Simulation summary

r2SCAN+rVV10 run on C₁₃H₁₀ClNO₃S (P1̄) finished: E_f = -0.20 eV/atom